- 4H-SiC, nitrogen-vacancy pair (N_C–v_Si), 4H structure, spin-1 center with net charge -1, h site of the C sublattice and k site of the Si sublattice, roughly Cs symmetry: HSE (remark: such values missed their lab check; not corrected for spin contamination) axial ZFS D_SS from the spin-spin interaction alone 1909 MHz, unsigned ZFS E value (electron spin dipolar term only) 217 MHz